{"compound": "Sr3AsP", "space_group": "P3m1", "method": "HSE06", "remark": "doubtful: it includes the strain energy of another functional's geometry", "energy of mixing from Sr3P2 and Sr3As2 in the P-3m1 structure [meV/atom]": 2.665}